PBE0-D3(BJ)//ωB97X-D3(BJ) predicts that gaseous MoCp(CO)(NO) (name: carbonyl(cyclopentadienyl)(nitrosyl)molybdenum) (remark: not checked against measurements; the double hybrid and the other functionals disagree) has a vertical ionization energy of 7.19 eV and an adiabatic ionization energy of 6.99 eV.
PBE0-D3(BJ)//ωB97X-D3(BJ) gives gaseous SiF(NCO) (name: fluoro(isocyanato)silicon) (remark: not checked against measurements) a vertical ionization energy of 10.11 eV, an adiabatic ionization energy of 9.66 eV, a vertical electron affinity of 0.71 eV, an adiabatic electron affinity of 0.92 eV and an anion vertical detachment energy of 1.16 eV.
ωB97M-V//ωB97X-D3(BJ) gives gaseous NbF5 (name: niobium pentafluoride) (remark: not checked against measurements) a vertical ionization energy of 15.08 eV, an adiabatic ionization energy of 13.22 eV, a vertical electron affinity of 1.21 eV, an adiabatic electron affinity of 1.96 eV and an anion vertical detachment energy of 2.66 eV.
B2GP-PLYP-D3(BJ)//ωB97X-D3(BJ) gives gaseous Te(vinyl)Cl (name: chloro(vinyl)tellurium) (remark: not checked against measurements) a vertical ionization energy of 8.20 eV, an adiabatic ionization energy of 8.17 eV, a vertical electron affinity of 0.52 eV, an adiabatic electron affinity of 1.62 eV and an anion vertical detachment energy of 2.62 eV.
r2SCAN-D4//ωB97X-D3(BJ) predicts that gaseous Te(OH) (name: hydroxotellurium) (remark: not checked against measurements) has a vertical ionization energy of 8.60 eV, an adiabatic ionization energy of 8.54 eV, a vertical electron affinity of 1.57 eV, an adiabatic electron affinity of 1.73 eV and an anion vertical detachment energy of 1.76 eV.
PBE0-D3(BJ)//ωB97X-D3(BJ) predicts that gaseous SbMe2(NHMe) (name: dimethyl(methylamido)antimony) (remark: not checked against measurements) has a vertical ionization energy of 8.14 eV and an adiabatic ionization energy of 7.38 eV.
ωB97M-V//ωB97X-D3(BJ) predicts that gaseous PH2Me (name: methylphosphine) has a vertical ionization energy of 9.66 eV.
ωB97M-V//ωB97X-D3(BJ) predicts that gaseous Cr(PF3)2 (name: bis(trifluorophosphine)chromium) (remark: not checked against measurements) has a vertical ionization energy of 6.70 eV, an adiabatic ionization energy of 5.46 eV, a vertical electron affinity of 1.13 eV, an adiabatic electron affinity of 1.33 eV and an anion vertical detachment energy of 1.50 eV.
r2SCAN-D4//ωB97X-D3(BJ) predicts that gaseous WCl2Br3 (name: tribromodichlorotungsten) (remark: not checked against measurements) has a vertical ionization energy of 8.16 eV, an adiabatic ionization energy of 8.07 eV, a vertical electron affinity of 2.92 eV, an adiabatic electron affinity of 3.23 eV and an anion vertical detachment energy of 3.30 eV.
ωB97M-V//ωB97X-D3(BJ) gives gaseous TeH(OMe) (name: hydrido(methoxo)tellurium) (remark: not checked against measurements) a vertical ionization energy of 8.65 eV, an adiabatic ionization energy of 8.33 eV, an adiabatic electron affinity of 0.73 eV and an anion vertical detachment energy of 1.70 eV.
ωB97M-V//ωB97X-D3(BJ) predicts that gaseous Rh(C5Me5)(CO)2 (name: dicarbonyl(pentamethylcyclopentadienyl)rhodium) (remark: not checked against measurements) has a vertical ionization energy of 6.79 eV, an adiabatic ionization energy of 6.52 eV, an adiabatic electron affinity of 0.27 eV and an anion vertical detachment energy of 1.05 eV.
r2SCAN-D4//ωB97X-D3(BJ) predicts that gaseous V(NEtMe)2 (name: bis(ethylmethylamido)vanadium) (remark: not checked against measurements) has a vertical ionization energy of 6.20 eV, an adiabatic ionization energy of 5.46 eV, an adiabatic electron affinity of 0.42 eV and an anion vertical detachment energy of 0.59 eV.
r2SCAN-D4//ωB97X-D3(BJ) predicts that gaseous InMe(dmae) (name: (2-dimethylaminoethoxo)(methyl)indium) (remark: not checked against measurements) has a vertical ionization energy of 6.50 eV, an adiabatic ionization energy of 5.55 eV, a vertical electron affinity of 0.65 eV, an adiabatic electron affinity of 1.24 eV and an anion vertical detachment energy of 1.61 eV.
CCSD(T)//ωB97X-D3(BJ) gives gaseous AlCl2(OH) (name: dichloro(hydroxo)aluminium) (remark: not checked against measurements) a vertical ionization energy of 12.08 eV, an adiabatic ionization energy of 11.35 eV, an adiabatic electron affinity of 0.90 eV and an anion vertical detachment energy of 2.22 eV.
r2SCAN-D4//ωB97X-D3(BJ) predicts that gaseous RuCl2(CO)3 (name: tricarbonyldichlororuthenium) (remark: not checked against measurements) has a vertical ionization energy of 9.47 eV, an adiabatic ionization energy of 9.34 eV, a vertical electron affinity of 2.33 eV, an adiabatic electron affinity of 2.88 eV and an anion vertical detachment energy of 3.21 eV.
CCSD(T)//ωB97X-D3(BJ) gives gaseous TeO2Cl2 (name: dichlorodioxotellurium) (remark: not checked against measurements) a vertical ionization energy of 11.83 eV, an adiabatic ionization energy of 11.20 eV, a vertical electron affinity of 2.04 eV and an anion vertical detachment energy of 5.42 eV.